defect chalcopyrite ZnGa<sub>2</sub>S<sub>4</sub> was studied in r²SCAN, where its shear modulus of elasticity equals 31.9 GPa, its elastic modulus (E) equals 79.4 GPa, its ν equals 0.24, its theoretical density equals 3.77 g/cm³, its K equals 51.3 GPa and its universal anisotropy index (5G_V/G<sub>R</sub> + K<sub>V</sub>/K<sub>R</sub> − 6) equals 0.92. As measured, it has a density of 3.8 g/cm³ (thiogallate).
BiInAl2Se6 (C2/c) was studied in r²SCAN+rVV10, where its 3p-projected electron count per Al site in the occupied bands equals 1.6, its 4p-projected electron count per Se site in the occupied bands equals 4.6 and its DOS-weighted average of E − E<sub>VBM</sub> over occupied Se 4p states equals -2.47 eV.
LaZnAl<sub>6</sub> (P4/mmm) was studied in r²SCAN (remark: metallic, and in good metals electrons carry most of the heat), where its Pugh's ratio B/G equals 1.73, its P-wave velocity V<sub>P</sub> equals 5.84 km/s, its transverse elastic wave velocity v<sub>t</sub> equals 3.34 km/s, its v<sub>m</sub> equals 3.71 km/s, its θ<sub>Debye</sub> equals 406 K and its glass limit of κ<sub>lat</sub> equals 0.94 W m⁻¹ K⁻¹.
MoPt<sub>2</sub>Au (P4/mmm) was studied in r²SCAN, where its wavelength of the reflectance dip equals 400 nm and its reflectance at the local minimum of the reflection spectrum equals 56 %.